Calculated properties

Formula	Space group	Case	Theory	Result
BaSb2O6	P4/mmm	-1% biaxial strain in the (001) plane	r2SCAN	lattice strain perpendicular to the (001) planes 0.698 %
RbAgS	P6₃/mmc	-	PBEsol+D3(BJ)	lowest optical phonon frequency at Γ (imaginary shown as negative) 54.29 cm^-1
B₂NP	I-42d	-	GFN1-xTB (tight binding)	electron effective mass m* 0.69 mₑ
Ag₂HgGeTe₄	I-42m	(100) plane strained biaxially by +0.5%	optPBE-vdW	strain energy per atom 0.156 meV atom⁻¹; mean biaxial stress (tension positive) 0.166 GPa